First-principles data

When Fe5CuO8 (#216) is calculated with PBEsol+U, the highest longitudinal-optic (LO) polar mode frequency is 589 cm-1.
We ran r²SCAN+U and HSE06 on BaCaNiF6 (P-31c) and found that its highest longitudinal-optic (LO) polar mode frequency is 475 cm-1.
When SnCuLa3S7 (#173) is calculated with r2SCAN, the highest longitudinal-optic (LO) polar mode frequency is 395 cm-1.
We ran r²SCAN+U and HSE06 on In2CrF6 (P-1) and found that its highest longitudinal-optic (LO) polar mode frequency is 599 cm-1.
When TaO(AsO4) (P4/n) is calculated with r2SCAN, the highest longitudinal-optic (LO) polar mode frequency is 1023 cm-1.
When potassium dichromate (#15) is calculated with r2SCAN, the highest longitudinal-optic (LO) polar mode frequency is 1046 cm-1.
We ran r²SCAN and r²SCAN+rVV10 on Ga2Cu2Te3Se (#5) and found that its highest longitudinal-optic (LO) polar mode frequency is 238 cm-1.
When Rb3NpO4(OH)2·3H2O (#15) is calculated with r2SCAN, the highest longitudinal-optic (LO) polar mode frequency is 3653 cm-1.
When alpha-nickel molybdate (#12) is calculated with PBEsol+U, the highest longitudinal-optic (LO) polar mode frequency is 1013 cm-1.
We ran r²SCAN+U and HSE06 on FeSr2O3 (#71) and found that its highest longitudinal-optic (LO) polar mode frequency is 658 cm-1.
When rhombohedral potassium iodate is calculated with r2SCAN, the highest longitudinal-optic (LO) polar mode frequency is 807 cm-1.
We ran r2SCAN on zinc nitrate (#148) and found that its highest longitudinal-optic (LO) polar mode frequency is 1485 cm-1.
When cristobalite-type boron arsenate is calculated with r2SCAN, the highest longitudinal-optic (LO) polar mode frequency is 1112 cm-1.
We ran r²SCAN and r²SCAN+rVV10 on RbAu3Se2 (P-3m1) and found that its highest longitudinal-optic (LO) polar mode frequency is 248 cm-1.
When CuMgSe2O8 (#14) is calculated with r²SCAN and HSE06, the highest longitudinal-optic (LO) polar mode frequency is 983 cm-1.
We ran r2SCAN on lithium scandate (#141) and found that its highest longitudinal-optic (LO) polar mode frequency is 767 cm-1.
We ran r2SCAN on PdPrKO3 (#12) and found that its highest longitudinal-optic (LO) polar mode frequency is 711 cm-1.
When AlY2F9 (#164) is calculated with r2SCAN, the highest longitudinal-optic (LO) polar mode frequency is 694 cm-1.
When Bi2OS2 (#36) is calculated with r2SCAN, the highest longitudinal-optic (LO) polar mode frequency is 490 cm-1.
We ran r2SCAN on Ga2BaSi2O8 (#15) and found that its highest longitudinal-optic (LO) polar mode frequency is 1100 cm-1.
When Mo2Y2O7 (#88) is calculated with PBEsol+U, the highest longitudinal-optic (LO) polar mode frequency is 687 cm-1.
When AgBiO2 (P21/m) is calculated with r²SCAN and r²SCAN+rVV10, the highest longitudinal-optic (LO) polar mode frequency is 635 cm-1.
When IrSr4O6 (#167) is calculated with PBEsol+U, the highest longitudinal-optic (LO) polar mode frequency is 551 cm-1.
We ran r2SCAN on gallium vanadate (#12) and found that its highest longitudinal-optic (LO) polar mode frequency is 1058 cm-1.
When Sr6P3N (#148) is calculated with r²SCAN and r²SCAN+rVV10, the highest longitudinal-optic (LO) polar mode frequency is 368 cm-1.
When HfP2S6 (R3) is calculated with r²SCAN and r²SCAN+rVV10, the highest longitudinal-optic (LO) polar mode frequency is 606 cm-1.
We ran r2SCAN on Hf2La2O5Se2 (#139) and found that its highest longitudinal-optic (LO) polar mode frequency is 961 cm-1.
When Mn3O2F4 (#136) is calculated with r²SCAN+U and HSE06, the highest longitudinal-optic (LO) polar mode frequency is 711 cm-1.
When SrHfF6 (P21/c) is calculated with r2SCAN, the highest longitudinal-optic (LO) polar mode frequency is 609 cm-1.
We ran r²SCAN+U and HSE06 on TaV2O6 (P1) and found that its highest longitudinal-optic (LO) polar mode frequency is 918 cm-1.
We ran r²SCAN and r²SCAN+rVV10 on rock-salt TlCl (Fm-3m) and found that its highest longitudinal-optic (LO) polar mode frequency is 168 cm-1. As measured, TlCl (Pm-3m) has a zone-centre LO phonon of 158 cm⁻¹ (infrared reflectivity oscillator fit).
When Sm3SbO3 (C2/m) is calculated with r2SCAN, the highest longitudinal-optic (LO) polar mode frequency is 564 cm-1.